Simulation summary

formula & space group & system & method & result \\
\hline
half-Heusler TaCoSn & - & - & DFT (PBEsol) & ΔH$_{f}$ -0.34 eV/atom \\
HfTiMoCo & F$\bar{4}$3m, No. 216 & - & MACE-MPA-0 (machine-learned potential) & bulk modulus K 158 GPa \\
Hf$_{2}$SnSe$_{5}$Te & Cm, No. 8 & neutral Sn self-interstitial, 27 atoms per supercell, pure elements as reference & PET-MAD-S 1.6+D3(BJ) (machine-learned potential) & formation energy E$_{f}$ 0.28 eV \\
Ni$_{2}$Ru$_{2}$Co$_{4}$Si$_{3}$Ge & Pm, No. 6 & - & PET-OMat-S (machine-learned potential) & Voigt–Reuss–Hill shear modulus 82.48 GPa; aggregate Young's modulus Y (VRH) 218.2 GPa; maximum phonon frequency at Γ (simulation cell) 419.3 cm^-1; energy of mixing ΔE$_{mix}$ (reference states: Ru$_{4}$Co$_{4}$Si$_{3}$Ge and Ni$_{4}$Co$_{4}$Si$_{3}$Ge, both in space group Pm) 0.495 meV/atom; isotropic Poisson ratio (VRH) 0.323; longitudinal sound speed in the polycrystalline material 6.119 km s⁻¹ \\